First-principles data

Compound & Symmetry & Case & Theory & Change in total magnetic moment of the cell on adding one Ag atom [Bohr magnetons] \\
\hline
magnesium tin selenide Mg$_2$SnSe$_4$ & Fd$\bar{3}$m, No. 227 & point defect Ag$_{\mathrm{i}}$ & r²SCAN+rVV10 & 0.00 \\